Ru(0001) with a quarter monolayer of atomic oxygen adsorbed at hcp hollows in a (2×2) arrangement, Cl atom (bonded to 3 Ru of the surface; one of 2 alike) of reacted PCl3 (split into ClP (on O and Ru) and 2 × Cl (on Ru)), coverage 0.99 per nm²
functional: r²SCAN ΔSCF on r²SCAN+rVV10 geometries
remark: not checked against measurements; other products may be lower
ΔEB(Cl 2p3/2) relative to P-bonded Cl in PCl3 gas with the surface's pre-adsorption work function added: -2.76 eV
initial-state contribution to the Cl 2p3/2 core-level shift relative to Cl bonded to P in gas-phase PCl3, with the work function of the adsorbate-free surface added: 0.39 eV
final-state contribution to the Cl 2p3/2 core-level shift relative to Cl bonded to P in gas-phase PCl3, with the work function of the adsorbate-free surface added: -3.15 eV

vacuum-separated Hf0.5Zr0.5O2 (112) slab containing 8 cation planes and constructed from the tetragonal structure (space group P42/nmc), indexed on a 3.6 × 3.6 × 5.2 Å cell, Hf and Zr in alternate planes, with 3 × (O replaced by NH) on each face per 37 Å² cell
functional: HSE06 on r²SCAN+rVV10 geometries
remark: not checked against measurements; sensitive to the arrangement of H; the k-mesh can miss a band edge
electron affinity E_vac − EC (bulk EC, avg. of both faces): 0.22 eV

gas-phase dissociative ionization e⁻ + AlMe2(CF3) → AlMe(CF3) + CH3⁺ + 2 e⁻
functional: PBE0-D3(BJ)//ωB97X-D3(BJ)
remark: not checked against measurements
minimum energy thermochemically required for the reaction at 0 K: 13.41 eV

neutral P atom interacting with a neutral Ti atom in vacuum, lowest electronic state found, relative to the separate atoms
functional: scalar-relativistic MP2
remark: not checked against measurements
two-body interaction energy at 1.8 Å separation: -0.579 eV

gaseous SnMe3F⁻, doublet, anion of: fluorotrimethyltin
functional: ωB97X-D3(BJ)
remark: the ion is at best metastable
θ_max(C–Sn–F): 166 degrees

diamond (carbon), substitutional Mg dopant (Mg_C), charge 0, spin 1, about C3v symmetry, nucleus: C with 4 C at 1.48 to 1.56 Å, 1.48 Å from the atom with the most spin, mean of 3 alike
functional: PBEsol on HSE06 geometries
remark: not a gapped ground state in this method
carbon-13 contact hyperfine coupling: -4.93 MHz
axial component b of the carbon-13 hyperfine tensor (A∥ = a + 2b): 0.96 MHz
net unpaired spin inside the atomic Voronoi polyhedron: 0.010 electrons

bare non-crystalline InGaZnO4, Hf atom (bonded to 3 N and 5 C, and to O of the surface) of intact adsorbed HfCp(NMe2)3, coverage 0.86 per nm²
functional: r²SCAN ΔSCF on r²SCAN+rVV10 geometries
remark: its lab check passed, but had no case like this; one small patch, and a learned potential made the glass; its calibration, in a metal, may not carry over; less sure for a transition metal in a compound
Hf 4f7/2 BE (vs. E_vac of the adsorbate-free surface, one-point calibration to experiment): 21.84 eV

reaction H2SO4(g) → HOSO3(g) + H(g), parent molecule: sulfuric acid
functional: PBE0-D3(BJ)//ωB97X-D3(BJ)
remark: not checked against measurements
bond dissociation energy D_0: 4.41 eV